Compound  Symmetry  Case  Method  Remark  Result
orthorhombic diniobium carbide (Nb$_{2}$C)  Pnma, orthorhombic  (010) slab, 4.6 Å film  r2SCAN  -  workfunction 3.54 eV
orthorhombic In3 Mg1 Sc4  Pmma, orthorhombic  In$_\text{Sc}^{×}$ (site 2 of 2), 32-atom cell  PBEsol  -  density of states within about 0.4 eV of the Fermi energy 0.819 states/eV per atom
hexagonal Bi2 O9 Si3  P6$_{3}$/m, hexagonal  Gd$_\text{Bi}$, 1 in 4  r2SCAN  -  total spin magnetic moment of the cell 7 Bohr magnetons; maximum spin magnetic moment on a single atom 6.753 Bohr magnetons
tetragonal sodium alanate (NaAlH$_{4}$)  I4$_{1}$/a, tetragonal  v$_\text{Na}^{×}$, 60-atom cell  r2SCAN  -  average displacement of first-nearest-neighbor atoms away from the defect site 0.081 Å; max. displacement of host atoms 0.157 Å
(100)-oriented tetragonal Au1 Rh1 Zr1 surface  I4mm, tetragonal  8.5 Å film  HISS  -  density of states within about 0.2 eV of the Fermi energy 0.425 states/eV per atom
(10$\bar{1}$0)-oriented trigonal Ag1 Au2 Sr1 Zn2 surface  P$\bar{3}$m1, trigonal  3.9 Å film  MS-B86bl  doubtful: it includes the strain energy of another functional's geometry  γ$_{surf}$ 0.92 J m-2
BaSr3Sb2O  I4mm  -  BLYP+D3  -  CBM effective mass 0.20 m_e
tetragonal lithium bromide (LiBr)  P4$_{2}$/mnm, tetragonal  Te$_\text{Br}$, 1 in 16  PBEsol  -  total spin magnetic moment of the cell 0.998 Bohr magnetons; maximum spin magnetic moment on a single atom 0.426 Bohr magnetons
B1 indium nitride  -  Co$_\text{i}^{×}$, 32-atom cell  LDA  -  total spin magnetic moment of the cell 1.016 Bohr magnetons; maximum spin magnetic moment on a single atom 0.815 Bohr magnetons
CsKSeF6  P312  neutral H interstitial, 27-atom cell, from the pure elements  LDA  doubtful: it includes the strain energy of another functional's geometry  formation enthalpy 2.27 eV
orthorhombic lanthanum ferrite (LaFeO$_{3}$)  Imma, orthorhombic  S$_\text{O}$ (5-fold site), 4.17% S  HSE12s  doubtful: the run may have ended in a false, metastable or unconverged electronic or spin state  total spin magnetic moment of the cell 36 Bohr magnetons; maximum spin magnetic moment on a single atom 4.260 Bohr magnetons
cubic Rh7 Ru1  Fm$\bar{3}$m, cubic  v$_\text{Rh}^{×}$ (next to 12 Rh), 32-atom cell  HSE06  -  density of states within about 0.4 eV of the Fermi energy 0.937 states/eV per atom
rutile GeO2  P42/mnm  Ir substituting for Ge, 1 in 8  PBEsol  -  ΔE$_{sub}$ 3.25 eV
monoclinic Cd1 Cu2 Ge1 S1 Se3  Cm, monoclinic  -  HSE06  -  volume 22.5 A^3/atom
Al1 Au1 Sc1 Zn1  -  thin (110)-oriented layer, about 9 Å thick, with Li for the outermost Zn  HISS+SOC  -  density of states within about 0.2 eV of the Fermi energy 0.401 states/eV per atom
Ba2HgAsSb  P-1  -  r2SCAN  -  cell parameter a 4.765 Å; cell parameter along the b axis 8.123 Å; lattice constant c 10.00 Å
monoclinic Br1 Cl2 Sc1  C2/m, monoclinic  -  rev-vdW-DF2  -  computed bandgap energy 3.11 eV
triclinic F4 H5 In1 N1 O1  P$\bar{1}$, triclinic  -  HSE06  -  cell parameter a 5.817 Å; cell parameter along the b axis 6.286 Å; lattice constant c 6.810 Å
Ba2PtCuSb2  P-6m2  neutral Sb vacancy (next to 3 Cu), 24-atom cell  PBEsol  -  density of states within about 0.4 eV of the Fermi energy 0.366 states/eV per atom
(110)-oriented tetragonal Pd1 Rh5 surface  P4/mmm, tetragonal  7.6 Å film  r2SCAN  -  density of states within about 0.2 eV of the Fermi energy 1.805 states/eV per atom
trigonal Au2 Pt1  P$\bar{3}$m1, trigonal  -  PET-OMAD-S (machine-learned potential)  -  E$_{form}$ 0.02 eV atom⁻¹
hexagonal Hf4 N2 S1 Zn1  P$\bar{6}$m2, hexagonal  O$_\text{N}$, 1 in 8  MACE-MPA-0 (machine-learned potential)  -  ΔE$_{sub}$ -1.09 eV
tetragonal Al1 Cu2 Ta1  P4mm, tetragonal  -  PBEsol  -  volume 13.7 A^3/atom
cubic ordered TaW$_{0.5}$Mo$_{0.5}$  Fm$\bar{3}$m, cubic  Mn$_\text{Mo}$, 1 in 8  r2SCAN  -  density of states within about 0.4 eV of the Fermi energy 0.712 states/eV per atom